Ga2Ni7Mn3Sc6 (space group C2/m) by r2SCAN → mean atomic volume 14.6 Å3/atom
Fe3Mn (space group Pm-3m) by r2SCAN → crystallographic density D_x 7.81 g/cc, formation energy with respect to competing phases 112 meV per atom, cohesive energy per atom 4.19 eV atom⁻¹, DOS at E_F 0.50 per eV per atom
CrSnF7 (space group P4/mbm) by r²SCAN+U+rVV10 → crystallographic density D_x 4.51 g/cc, formation energy with respect to competing phases 104 meV per atom
MgScPS (space group Pnma), (101) slab by r²SCAN+rVV10 → surface energy γ 0.91 J m-2
BiPt3IrHfSc3Sb3 (space group R3m) by PBEsol → shear modulus G 59 GPa, modulus of elasticity in tension 153 GPa
ZrMnYCaO6 (space group Cc) by r2SCAN → shear modulus G 73 GPa, modulus of elasticity in tension 190 GPa
La4AsO2 (space group C2/m) by r²SCAN+rVV10 → mean atomic volume 24.3 Å3/atom
MoO (space group R3m) by r2SCAN → net spin moment 0.00 μ_B/atom